First-principles data

When Zr$_{2}$CoNiGe$_{2}$ (Pmc2$_{1}$, no. 26) (1/1 superlattice) is calculated with r2SCAN+rVV10, the density of states within about 0.4 eV of the Fermi level is 0.627 states/eV per atom.
We ran r2SCAN meta-GGA on CdHgSe$_{2}$ (P4/mmm, no. 123) (1/1 superlattice) and found that its density of states within about 0.4 eV of the Fermi level is 0.287 states/eV per atom.